First-principles data

ScHfSi (11-20) surface [P63/mmc], 4.7 Å slab
functional: PBEsol
mean nearest-neighbour distance: 2.828 Å
slab thickness d between the centres of the outermost atoms: 3.114 Å
closest atom–atom distance: 2.824 Å

RuFe2 (001) surface [Fmmm], 18.7 Å slab
functional: PBE
mean nearest-neighbour distance: 2.491 Å
slab thickness d between the centres of the outermost atoms: 16.63 Å
closest atom–atom distance: 2.433 Å

WReSe4 [Cm], two-dimensional structure, 2 layers thick
functional: PBE+D3(BJ)
mean nearest-neighbour distance: 2.518 Å
separation of the outermost nuclei along the surface normal: 10.08 Å
average interlayer distance d: 6.477 Å

Ba2Sn (010) surface [Pnma], 11.1 Å slab
functional: PBEsol
mean nearest-neighbour distance: 3.423 Å
slab thickness d between the centres of the outermost atoms: 9.186 Å
closest atom–atom distance: 3.362 Å

Ga3Al2P3As2 (100) surface [Imm2], 5.9 Å slab
functional: PBEsol
mean nearest-neighbour distance: 2.369 Å
slab thickness d between the centres of the outermost atoms: 4.469 Å
closest atom–atom distance: 2.334 Å

NaCl-type cesium bromide (001) surface, 3.6 Å slab
functional: PBEsol
mean nearest-neighbour distance: 3.600 Å
slab thickness d between the centres of the outermost atoms: 0.000 Å
closest atom–atom distance: 3.600 Å

CuSnO2 [P4mm], two-dimensional structure, 1 layer thick
functional: PBE+D3(BJ)
mean nearest-neighbour distance: 2.022 Å
separation of the outermost nuclei along the surface normal: 1.558 Å
unit-cell edge length a: 3.821 Å

Co2Pd (110) surface [I4/mmm], 5.5 Å slab
functional: PBEsol
mean nearest-neighbour distance: 2.408 Å
slab thickness d between the centres of the outermost atoms: 3.892 Å
closest atom–atom distance: 2.297 Å

hexagonal iron germanide (10-10) surface, 10.0 Å slab
functional: PBE
mean nearest-neighbour distance: 2.438 Å
slab thickness d between the centres of the outermost atoms: 8.697 Å
closest atom–atom distance: 2.380 Å

TiGaSb (100) surface [Fdd2], 5.3 Å slab
functional: PBEsol
mean nearest-neighbour distance: 2.600 Å
slab thickness d between the centres of the outermost atoms: 3.615 Å
closest atom–atom distance: 2.575 Å

AlIn2Se2S, two-dimensional structure
functional: r2SCAN
mean nearest-neighbour distance: 2.473 Å
separation of the outermost nuclei along the surface normal: 5.239 Å
unit-cell edge length a: 3.878 Å
cell parameter along the b axis: 20.20 Å
mean In–neighbor distance (4 nearest neighbors): 2.644 Å
mean Al–neighbor distance (4 nearest neighbors): 2.478 Å

LaSe (lanthanum monoselenide), slab model of the (001) surface, roughly 9 Å in thickness, outermost La sites occupied by Mn
functional: PBE
mean nearest-neighbour distance: 2.794 Å
separation of the outermost nuclei along the surface normal: 5.933 Å
nearest-neighbour separation between a substitutional atom and the host film: 2.621 Å

ordered Zr0.5Ti0.5Te2 [P2/m], two-dimensional structure, 2 layers thick
functional: PBE+D3(BJ)
mean nearest-neighbour distance: 2.796 Å
separation of the outermost nuclei along the surface normal: 10.17 Å
average interlayer distance d: 6.516 Å

rutile tin dioxide (100) surface, 7.3 Å slab
functional: r2SCAN
mean nearest-neighbour distance: 2.025 Å
slab thickness d between the centres of the outermost atoms: 6.880 Å
closest atom–atom distance: 2.004 Å

tetragonal zirconia (100) surface, 10.7 Å slab
functional: LDA
mean nearest-neighbour distance: 2.023 Å
slab thickness d between the centres of the outermost atoms: 9.336 Å
closest atom–atom distance: 1.993 Å

orthorhombic iron tetraboride (010) surface, 7.9 Å slab
functional: PBEsol
mean nearest-neighbour distance: 1.741 Å
slab thickness d between the centres of the outermost atoms: 7.320 Å
closest atom–atom distance: 1.628 Å

NiAl [R-3m], (10-10) surface, 5.5 Å film
functional: PBE
mean nearest-neighbour distance: 2.418 Å
slab thickness d between the centres of the outermost atoms: 4.759 Å
closest atom–atom distance: 2.362 Å

InGaAl2N4 [I-4], (100) surface, 6.9 Å film
functional: PBE
mean nearest-neighbour distance: 1.875 Å
slab thickness d between the centres of the outermost atoms: 6.064 Å
closest atom–atom distance: 1.494 Å

Ba2LaSbO6 (010) surface [C2/m], 12.1 Å slab
functional: PBEsol
mean nearest-neighbour distance: 2.164 Å
slab thickness d between the centres of the outermost atoms: 11.28 Å
closest atom–atom distance: 1.931 Å

CSi2 (10-10) surface [P-3m1], 5.5 Å slab
functional: PBEsol
mean nearest-neighbour distance: 1.849 Å
slab thickness d between the centres of the outermost atoms: 5.578 Å
closest atom–atom distance: 1.822 Å

FeB-type hafnium monosilicide (100) surface, 6.8 Å slab
functional: LDA
mean nearest-neighbour distance: 2.505 Å
slab thickness d between the centres of the outermost atoms: 5.167 Å
closest atom–atom distance: 2.399 Å

alpha-LiAlO2 [R-3m], (11-20) surface, 14.0 Å film
functional: PBEsol
mean nearest-neighbour distance: 1.907 Å
slab thickness d between the centres of the outermost atoms: 12.63 Å
closest atom–atom distance: 1.764 Å

TiAl (titanium aluminide) [P-6m2], (11-20) facet, 7.1 Å slab
functional: PBEsol
mean nearest-neighbour distance: 2.724 Å
slab thickness d between the centres of the outermost atoms: 5.503 Å
closest atom–atom distance: 2.688 Å

Ni3Al4 (001) surface [C2/m], 13.6 Å slab
functional: PBEsol
mean nearest-neighbour distance: 2.379 Å
slab thickness d between the centres of the outermost atoms: 11.92 Å
closest atom–atom distance: 2.334 Å

zhangpeishanite (BaFCl), (100) facet, 6.6 Å slab
functional: PBE
mean nearest-neighbour distance: 2.749 Å
slab thickness d between the centres of the outermost atoms: 4.812 Å

TaReSi4 (100) surface [C2/m], 15.8 Å slab
functional: PBE
mean nearest-neighbour distance: 2.548 Å
slab thickness d between the centres of the outermost atoms: 14.82 Å
closest atom–atom distance: 2.407 Å

Ni3Ge2 (11-20) surface [P-6m2], 3.9 Å slab
functional: PBEsol
mean nearest-neighbour distance: 2.364 Å
slab thickness d between the centres of the outermost atoms: 2.251 Å
closest atom–atom distance: 2.333 Å

TiSSe [P3m1], two-dimensional structure, 5 layers thick
functional: PBE+D3(BJ)
mean nearest-neighbour distance: 2.451 Å
separation of the outermost nuclei along the surface normal: 26.08 Å
average interlayer distance d: 5.770 Å

D023-ZrGa3 (100) surface, 4.0 Å slab
functional: PBE
mean nearest-neighbour distance: 2.619 Å
slab thickness d between the centres of the outermost atoms: 2.884 Å
closest atom–atom distance: 2.448 Å

wurtzite zinc telluride (11-20) surface, 8.6 Å slab
functional: PBEsol
mean nearest-neighbour distance: 2.582 Å
slab thickness d between the centres of the outermost atoms: 6.826 Å
closest atom–atom distance: 2.563 Å

ordered Cd0.5Zn0.5Br2 [C2/m], two-dimensional structure, 1 layer thick
functional: PBE+D3(BJ)
mean nearest-neighbour distance: 2.672 Å
separation of the outermost nuclei along the surface normal: 3.136 Å
unit-cell edge length a: 3.859 Å
cell parameter along the b axis: 6.744 Å

YF3 (yttrium fluoride) [Pnma], (010) facet, 10.4 Å slab
functional: PBE
mean nearest-neighbour distance: 2.226 Å
slab thickness d between the centres of the outermost atoms: 9.413 Å
closest atom–atom distance: 2.180 Å